Computed values

formula  symmetry  system  method  remark  result
beta-Ga2O3  C2/m  Al on Ga's site next to interstitial O, charge +1, at a 6-fold site of Ga and a 3-fold site of O, C1 symmetry, local vibrational mode: the only one, mainly a stretch of O-O  r2SCAN meta-GGA  -  fractional contribution of the defect's oxygen atom to the kinetic energy of the mode 0.52; modal KE fraction (O neighbor, 1.33 Å from defect O) 0.48
hydroxylated wurtzite ZnO(10-10), with 3.0 terminal OH, 3.0 bridging OH and 3.0 H2O per nm²  -  etch step *Zn + *OH + HF(g) + H2O(g) → *Zn-F + H2O(g) + H2O(g) (HF turning OH into H2O, with H2O as the proton's relay), 1.34 nm² slab model  transition-state theory on RPBE//r2SCAN+rVV10  not checked against measurements  log10 of the elementary-step rate constant in s⁻¹ from the adsorbed state at T = 25 °C 7.0; log10 of the elementary-step rate constant in s⁻¹ from the adsorbed state at T = 250 °C 9.6; log10 of the elementary-step rate constant in s⁻¹ from the adsorbed state at T = 600 °C 11.1
Fe segregant at the coincidence interface between Mo(110) and β-Si3N4(0001)  -  solute replacing Mo, d = 1.2 Å from the interface plane, solute density 1/1.05 nm⁻², coincidence cell 15:2, twist 19.5°, ε(Si3N4) = 3.6%, 1.5%  r2SCAN meta-GGA  not checked against measurements; an idealized interface, with no sites tried inside the Si3N4  E_seg relative to a substitutional site in bulk Mo (negative if bound) -0.83 eV
cubic yttrium oxide  Ia-3, #206  complex formed by a Hf atom occupying an Y lattice site and an O vacancy defect, charge-state-specific ground-state geometry  r2SCAN meta-GGA  the supercell may bias an open shell's anisotropy; not checked against measurements  minimum dE_f/dε over defect orientations for biaxial tensile strain in the (001) plane, charge state 0 37 meV/%; maximum dE_f/dε over defect orientations for biaxial tensile strain in the (001) plane, charge state 0 52 meV/%; dE_f/dε for uniaxial stress ∥ [110] (ε > 0 in tension, q = 0, min. over orientations) -7 meV/%; highest slope of formation energy vs. tensile strain among defect orientations, uniaxial stress along [110], charge 0 44 meV/%
ruthenium(0001) carrying a quarter monolayer of oxygen in hcp hollows, (2×2)  -  band of the symmetric C-H stretch of CH3 bonded to Ru (one mode per cell) at the reacting site after the step Pt(MeCp)Me3 → Pt(MeCp)Me2* + Me*, A_cell = 1.0 nm²  DFT (PBEsol)  such values missed their lab check in r2SCAN+rVV10; the product may have lower forms  band position (harmonic approximation) 2915 cm-1
reaction AlH3(N(CH3)3)* → AlH2(N(CH3)3)* + H* on Al/Ni-terminated NiAl(110) precovered with 2.4 dmap per nm²  -  1.64 nm² cell, dmap: 1-dimethylamino-2-propoxide  optB88-vdW//rev-vdW-DF2  the same calculation in rev-vdW-DF2 missed its lab check on clean surfaces' barriers; the layer has a lower arrangement that the search missed; any barrier to entering the layer is left out  TS energy vs. gas-phase reactant -1.66 eV
Aurivillius-phase SrBi2Ta2O9  Cmc21  interstitial Ar, in the growth that favours it most, with chemical potentials relative to the elements of 0 eV for Ar  r2SCAN with HSE06 band edges  a lower state may be missing; not checked against measurements  defect formation energy at the valence band maximum (q = +1) 2.42 eV; defect formation energy at the valence band maximum (q = 0) 4.03 eV; defect formation energy at mid-gap 4.03 eV
amorphous SiO2 bearing 4.1 OH groups per square nanometer  -  O atom (in C12H28HfO4; bonded to C and Hf, and to Si of the surface) of reacted Hf(OiPr)4 (split into C9H21HfO3 (on O) and C3H7O (on Si)), coverage = 0.34/nm2  r2SCAN on r2SCAN+rVV10 geometries  one small patch, and a learned potential made the glass; the surface is metastable, as it has a lower form; other products may be lower  Bader effective charge of oxygen in the ground state -1.40 e; final-state partial charge on O from Bader analysis, including the charge of the core hole -0.81 e; ΔN_Bader of the adsorbate (core-hole state minus ground state, overestimates charge transfer) 0.16
glassy InGaZnO4  -  reaction In-O + NH3 → In-NH2 + H-O of one molecule with one In-O bond, at one 2.27 Å bond picked for a low product, with the attacked In bonded to 5 O, and the leaving O to 1 Ga, 2 Zn and 1 In at angles of 90°, 95° and 118° to the bond, before the molecule comes  r2SCAN+rVV10  a learned potential made the glass  net Bader charge of the indium atom under attack 1.90 e; QTAIM charge of the leaving O atom -1.28 e
reaction Ti(N(CH3)2)2(NH)Cl* → Ti(N(CH3)2)2(HCl)N* on N/Ti-terminated TiN(100)  -  -  r2SCAN+rVV10//rev-vdW-DF2  this method puts whole depositions too far uphill  reaction energy with each species adsorbed separately 2.86 eV
GaN(10-10), with one F on each top Ga and one H on each top N  -  surface Ga atom (bonded to 3 N, and to Cl of the adsorbate; 1.6 Å below the adsorbate-free surface's top heavy atom) beside reacted HfCl4 (turned into Cl4FHf (with F from the slab, on F and Ga)), coverage = 1.01/nm2  r2SCAN on r2SCAN+rVV10 geometries  other products may be lower  Bader effective charge of gallium in the ground state 1.62 e; final-state partial charge on Ga from Bader analysis, including the charge of the core hole 1.94 e
(111) face of bare aluminum  -  ordered monolayer of the thiol C12H10S (R-SH → RS* + ½ H2, R = biphenyl-4-yl), grafting density 4.15 molecules/nm², 2 per simulation cell  BEEF-vdW on rev-vdW-DF2 geometries  not checked against measurements  substrate workfunction (WF) before SAM deposition 4.27 eV
near-interfacial O_i defect in an a-Al2O3/a-InGaZnO4 stack  -  1.5 Å into the amorphous InGaZnO4 layer from interface #2, charge-0 geometry bonded to 1 Al + 1 O, charge--2 geometry bonded to 1 Al + 2 In  HSE06 hybrid DFT  one site in one model; a metastable level; includes a wider rearrangement of the stack; not converged with the cell's size; this method missed its lab check; includes rebonding  optical (vertical) transition level ε_opt(-1→-2) with respect to the valence band maximum of amorphous InGaZnO4 3.03 eV; Franck-Condon shift in the final state of the -1 → -2 charge transition 1.81 eV; 1D configuration coordinate offset ΔQ, charge states -1/-2 6.1 amu^½ Å
gas-phase dissociative electron attachment e⁻ + W(CO)4(PMe3) → W(CO)3(PMe3)⁻ + CO  -  -  r2SCAN-D4//ωB97X-D3(BJ)  not checked against measurements  0 K thermochemical threshold energy 0.73 eV
hydroxylated m-HfO2(-111) with terminal and bridging OH coverages of 2.3 and 2.3 nm⁻²  -  surface Hf atom (bonded to 6 O, and to O of the adsorbate; 1.6 Å below the adsorbate-free surface's top heavy atom; one of 3 alike) beside intact adsorbed Co(CO)3(NO), coverage = 0.76/nm2  PBEsol ΔSCF on r2SCAN+rVV10 geometries  its lab check passed, but had no case like this; a bond of the surface opens; less sure for a transition metal in a compound  hafnium 4f7/2 core-electron binding energy shift (ΔCEBE) from the same level in the substrate 0.15 eV
a Si dangling bond (backed by three Si) near the interface of HfO2 on Si(001)  -  0.7 Å into the Si from interface 2, the lower (001) face of Si against HfO2, total charge 0, reaction: Si• + H2S → Si-SH + H  LC-ωPBE  one path at one site in one model; the released atom ends up bonded, not free; not checked against measurements  FS energy referenced to the separated reactants, neutral dangling bond and gas-phase H2S -0.21 eV